DFT results

Q: What does PBEsol give for Li$_{2}$YInSeS$_{3}$ in Pm, no. 6?
A: The lowest optical phonon frequency at Γ (imaginary shown as negative) is 63.42 1/cm.

Task: estimate the PBEsol result for BaSrMgAs$_{2}$ in Cmc2$_{1}$, no. 36.
Answer: lowest optical phonon frequency at Γ (imaginary shown as negative) 62.83 1/cm